Q: What does r2SCAN+U give for Ba3Cr2MoO9 (P63/mmc)?
A: The elastic shear modulus is 85 GPa and the Young's modulus (Y) is 213 GPa.

Task: estimate the r2SCAN+rVV10 result for cubic CsK2Sb.
Answer: elastic shear modulus 11 GPa and Young's modulus (Y) 27 GPa

Q: What does r²SCAN give for Mo5As4 (I4/m)?
A: The elastic shear modulus is 91 GPa and the Young's modulus (Y) is 230 GPa.

Q: What does r²SCAN give for cubic Sr2ZnMoO6 (no spin)?
A: The elastic shear modulus is 72.6 GPa and the Young's modulus (Y) is 188 GPa.

Q: What does r²SCAN give for Ag2HgSiS4 (No. 121)?
A: The elastic shear modulus is 17 GPa and the Young's modulus (Y) is 46 GPa.

Q: What does r²SCAN give for Y2MoO6 (yttrium molybdenum oxide) (No. 136)?
A: The elastic shear modulus is 69 GPa and the Young's modulus (Y) is 184 GPa.

Task: estimate the r2SCAN+rVV10 result for YAgTe2 (P-421m).
Answer: elastic shear modulus 23 GPa and Young's modulus (Y) 59 GPa

Q: What does r2SCAN+U give for Cu2NiSiO5 (No. 12)?
A: The elastic shear modulus is 36 GPa and the Young's modulus (Y) is 98 GPa.

Task: estimate the r²SCAN result for Sr4Nb5O15 (strontium niobium oxide) (No. 12).
Answer: elastic shear modulus 103 GPa and Young's modulus (Y) 262 GPa

Q: What does r2SCAN+rVV10 give for CrCl2F (No. 12)?
A: The elastic shear modulus is 10 GPa and the Young's modulus (Y) is 27 GPa.

Task: estimate the r²SCAN result for intermetallic MnFe4Ga (No. 164).
Answer: elastic shear modulus 70 GPa and Young's modulus (Y) 176 GPa

Task: estimate the r2SCAN+rVV10 result for CuAlGeS4 (No. 82).
Answer: elastic shear modulus 35 GPa and Young's modulus (Y) 86 GPa